Calculated properties

According to HSE06, the F-Ge pair (F$_{\mathrm{O}}$–Ge$_{\mathrm{Y}}$) in C-type Y$_2$O$_3$ (charge -1, spin 1/2, on the Y site with 6 O at a mean 2.28 Å, about C1 symmetry, nucleus: O with 3 Y at 2.13 to 2.22 Å, 3.39 Å from the atom with the most spin) has an isotropic ¹⁷O hyperfine constant A$_{iso}$ of -10.8 MHz, a ¹⁷O anisotropic hfi parameter (A∥ − a)/2 of -1.84 MHz, a ¹⁷O quadrupole coupling constant of 1.25 MHz, a quadrupolar asymmetry parameter η$_Q$ of 0.86, a spin density integrated over the atom's Voronoi cell of 0.024 electrons and a s-projected spin magnetization within the atom's PAW sphere of 0.001 electrons.
At the DD-PBE0 on HSE06 geometries level, Si on Hf's site next to Zr on Hf's site in monoclinic HfO2 (P21/c) (charge +1, spin 1/2, about C1 symmetry, nucleus: O with 3 Hf at 2.04 to 2.14 Å, 2.7 Å from the atom with the most spin) shows an isotropic ¹⁷O hyperfine constant A$_{iso}$ of -5.48 MHz, a ¹⁷O anisotropic hfi parameter (A∥ − a)/2 of -5.37 MHz, a ¹⁷O quadrupole coupling constant of 0.57 MHz and a spin density integrated over the atom's Voronoi cell of 0.030 electrons.
According to DD-PBE0 on HSE06 geometries, the La-Y pair (La$_{\mathrm{Al}}$–Y$_{\mathrm{Al}}$) in α-Al$_2$O$_3$ (#167) (charge +2, spin 1, about C1 symmetry, nucleus: O with 3 Al at 1.86 to 1.92 Å, 1 O at 2.11 Å and 1 La at 2.24 Å, 2.11 Å from the atom with the most spin) has an isotropic ¹⁷O hyperfine constant A$_{iso}$ of -38.0 MHz, a ¹⁷O anisotropic hfi parameter (A∥ − a)/2 of -26.9 MHz, a ¹⁷O quadrupole coupling constant of -4.49 MHz and a spin density integrated over the atom's Voronoi cell of 0.310 electrons.
At the PBEsol on HSE06 geometries level, the Ga-Hf pair (Ga$_{\mathrm{Zr}}$–Hf$_{\mathrm{Zr}}$) in monoclinic ZrO$_2$ (#14) (charge 0, spin 1/2, about C1 symmetry, nucleus: O with 3 Zr at 2.05 to 2.21 Å, 2.72 Å from the atom with the most spin) (remark: a lower, rearranged state exists) shows an isotropic ¹⁷O hyperfine constant A$_{iso}$ of -7.41 MHz, a ¹⁷O anisotropic hfi parameter (A∥ − a)/2 of -13.0 MHz and a spin density integrated over the atom's Voronoi cell of 0.083 electrons.